Crystal & Space group & Theory & Real permittivity ε′ at 633 nm & Imaginary part of the dielectric function at 633 nm \\
\hline
tetragonal CaAgZnSn$_{2}$ & I$\bar{4}$m2 & DFT-r2SCAN & 3.2 & 17 \\
orthorhombic CaAg$_{2}$SnSe$_{4}$ & Imma & DFT-r2SCAN & 10 & 5.5 \\
hexagonal Mn$_{2}$AuC & P6$_{3}$/mmc & DFT-r2SCAN & -5.2 & 22 \\
cubic ScHfFe$_{2}$ & Fm$\bar{3}$m & DFT-r2SCAN & -1.9 & 25 \\